Ba2Pd6GaSn [C2/m] / r²SCAN / mean Bader effective charge QB of Ba 1.33 e / mean Bader effective charge QB of Pd -0.56 e / mean Bader effective charge QB of Ga 0.35 e / mean Bader effective charge QB of Sn 0.32 e
Cs3SnBr7 [P4/mbm] / r²SCAN+rVV10 / mean Bader effective charge QB of Cs 0.86 e / mean Bader effective charge QB of Sn 1.81 e / mean Bader effective charge QB of Br -0.63 e
YFeRuP2 [I-4m2] / r²SCAN / mean Bader effective charge QB of Y 1.74 e / mean Bader effective charge QB of Fe 0.12 e / mean Bader effective charge QB of Ru -0.42 e / mean Bader effective charge QB of P -0.72 e
C10H11NO4 [P-1] / r²SCAN+rVV10 / mean Bader effective charge QB of C 0.23 e / mean Bader effective charge QB of H 0.07 e / mean Bader effective charge QB of O -0.84 e / mean Bader effective charge QB of N 0.37 e
CaRh6Sn3Si [P-6m2] / r²SCAN / mean Bader effective charge QB of Ca 1.40 e / mean Bader effective charge QB of Rh -0.58 e / mean Bader effective charge QB of Sn 0.38 e / mean Bader effective charge QB of Si 0.93 e
Mg5In2Sn [Immm] / r²SCAN / mean Bader effective charge QB of Mg 1.30 e / mean Bader effective charge QB of In -1.97 e / mean Bader effective charge QB of Sn -2.55 e
Ru2PdZn9 [P4/mmm] / r²SCAN / mean Bader effective charge QB of Ru -0.53 e / mean Bader effective charge QB of Pd -0.59 e / mean Bader effective charge QB of Zn 0.18 e
Ca2AuZnN [P2_1/m] / r²SCAN / mean Bader effective charge QB of Ca 1.40 e / mean Bader effective charge QB of Au -1.27 e / mean Bader effective charge QB of Zn 0.30 e / mean Bader effective charge QB of N -1.84 e
LiScS2 [R-3m] / r²SCAN / mean Bader effective charge QB of Li 0.91 e / mean Bader effective charge QB of Sc 1.88 e / mean Bader effective charge QB of S -1.39 e
marcasite-type MnSb2 [Pnnm] / r²SCAN / mean Bader effective charge QB of Mn 0.58 e / mean Bader effective charge QB of Sb -0.29 e
Ba3In2(PO4)4 [P2_1/c] / r²SCAN / mean Bader effective charge QB of Ba 1.69 e / mean Bader effective charge QB of In 2.12 e / mean Bader effective charge QB of P 3.87 e / mean Bader effective charge QB of O -1.55 e
Y2Sn3Sb [I4_1/amd] / r²SCAN / mean Bader effective charge QB of Y 1.59 e / mean Bader effective charge QB of Sn -0.77 e / mean Bader effective charge QB of Sb -0.86 e
Sc6AlSb2 [P-62m] / r²SCAN / mean Bader effective charge QB of Sc 1.23 e / mean Bader effective charge QB of Al -2.86 e / mean Bader effective charge QB of Sb -2.27 e
AlSBr [C2/m] / r²SCAN+rVV10 / mean Bader effective charge QB of Al 2.35 e / mean Bader effective charge QB of S -1.57 e / mean Bader effective charge QB of Br -0.78 e
Sr2MnIrO6 [I4/m] / r²SCAN+U / mean Bader effective charge QB of Sr 1.63 e / mean Bader effective charge QB of Mn 1.83 e / mean Bader effective charge QB of Ir 2.02 e / mean Bader effective charge QB of O -1.19 e
Ba2ScHO3 [P4/nmm] / r²SCAN / mean Bader effective charge QB of Ba 1.50 e / mean Bader effective charge QB of Sc 2.01 e / mean Bader effective charge QB of O -1.42 e / mean Bader effective charge QB of H -0.74 e